Crystal  Symmetry  System  Method  Remark  Result
zinc-blende AlAs  -  migration of the $\mathrm{Sb_{As}}$–$\mathrm{V_{As}}$ pair, singly negative  HSE06  -  3D migration barrier 2.70 eV; highest solute-jump saddle-point energy E$_{sp}$ 2.30 eV
diamond-cubic Si  -  As hopping between interstitial positions, singly negative  r²SCAN  -  3D migration barrier 0.61 eV
orthorhombic YF$_3$  -  O hopping between interstitial positions, net charge 0  r²SCAN  -  3D migration barrier 0.74 eV
rock-salt MgO  -  Ni hopping between interstitial positions, doubly positive, unpaired electrons: 2  HSE06  this method missed its lab check  3D migration barrier 0.29 eV
rutile TiO$_2$  -  F hopping between interstitial positions, singly positive  r²SCAN  At the highest saddle the closed shell isn't the lowest electronic state; this method missed its lab check  migration energy along the [1 $\bar{1}$ 0] direction 2.44 eV
wurtzite AlN  -  S hopping between interstitial positions, net charge 0  HSE06  this method missed its lab check  3D migration barrier 1.36 eV
SiO2  -  Cr migration by the interstitial mechanism, α-quartz, charge 0, unpaired electrons: 4  HSE06  r2SCAN's value in the smaller cell, where this and the later corrections are taken, differs from the larger cell's by 0.24 eV; this method missed its lab check  migration energy along the [0 0 1] direction 1.00 eV
ZrO2  -  V migration by the interstitial mechanism, monoclinic, charge +2, unpaired electrons: 3  r²SCAN  this method missed its lab check  migration energy along the [1 0 1] direction 2.31 eV
GaAs  -  Ag migration by the interstitial mechanism, zinc-blende, charge +1  RPA+ on HSE06's orbitals  -  3D migration barrier 0.30 eV
Si3N4  -  Li migration by the interstitial mechanism, β-phase, charge +1  RPA+ on HSE06's orbitals  this method missed its lab check  migration energy along the [0 0 1] direction 0.03 eV
hexagonal La$_2$O$_3$  -  Si hopping between interstitial positions, net charge 0  RPA+ on HSE06's orbitals  r2SCAN's value in the smaller cell, where this and the later corrections are taken, differs from the larger cell's by 0.21 eV; this method missed its lab check  migration barrier in the (0 0 1) plane 1.03 eV
Sn$_2$Mn  I4/mcm  Mn vacancy diffusion, path: the easiest  r²SCAN on a learned potential's paths  -  migration energy 0.94 eV
diamond-cubic Ge  -  F hopping between interstitial positions, singly negative  r²SCAN  not checked against measurements  3D migration barrier 0.66 eV
inverse spinel Zn2SnO4  Imma  O migration by the vacancy mechanism, charge: -2, path: the easiest  HSE06 on a learned potential's paths  -  migration energy 1.20 eV
SiC  -  Hf migration by the interstitial mechanism, 4H, charge +4  HSE06  this method missed its lab check  migration barrier in the (0 0 1) plane 2.26 eV
BeP$_2$  C2/c  Be hopping between interstitial positions, ion charge: 2, path: the easiest  HSE06 on a learned potential's paths  -  migration energy 0.57 eV
ordered zinc-blende Si$_{0.5}$Ge$_{0.5}$  -  P hopping between interstitial positions, singly negative  HSE06  -  3D migration barrier 0.71 eV
InP  -  Ru migration by the interstitial mechanism, zinc-blende, charge +1, unpaired electrons: 3  HSE06  The search reached its limit of time before it had tried every likely hop, so a lower path is likelier than usual  3D migration barrier 0.58 eV
CdTe  -  B migration by the interstitial mechanism, zinc-blende, charge +3  RPA+ on r²SCAN's orbitals  this method missed its lab check  3D migration barrier 1.06 eV
rock-salt CaO  -  O vacancy diffusion, doubly positive  CCSD(T) embedded in RPA+  not checked against measurements  migration barrier for a nearest-neighbor hop of 3.39 Å 2.01 eV
zinc-blende BN  -  Br hopping between interstitial positions, singly positive  r²SCAN  this method missed its lab check  3D migration barrier 5.71 eV
Mn3Co20B6  Fm-3m  Co migration by the vacancy mechanism, path: the easiest  r²SCAN on a learned potential's paths  -  migration energy 1.95 eV
β-Ga$_2$O$_3$  -  Mo hopping between interstitial positions, doubly positive, unpaired electrons: 2  RPA+ on r²SCAN's orbitals  In r2SCAN a form with the displaced host atom further from the guest, or the host further rearranged, lies up to 0.3 eV below the lowest compact form; this method missed its lab check  migration energy along the [0 1 0] direction 1.29 eV
SnO  P4/nmm  Cr migration by the interstitial mechanism, tetragonal, charge 0, unpaired electrons: 2  HSE06  At the lowest form or the saddle a carrier is only weakly bound, and spreads over much of the supercell; If the spin changes on the way, to 4 unpaired electrons, the barrier in r2SCAN in the smaller cell could be as low as 1.52 eV  migration barrier in the (0 0 1) plane 2.13 eV